Crystal & Symmetry & Functional & Remark & Result \\
\hline
Hf2FeAu & P4/mmm & DFT (r2SCAN) & metallic, and in good metals electrons carry most of the heat & bulk over shear modulus 3.23; longitudinal sound speed 3.83 km/s; transverse sound speed 1.79 km/s; mean sound speed 2.02 km/s; Debye temperature 231 K; minimum lattice thermal conductivity 0.61 W/(m K) \\
VRhGe & P4/nmm & DFT (r2SCAN) & - & mean interband ε2 from 800 to 2500 nm 31 \\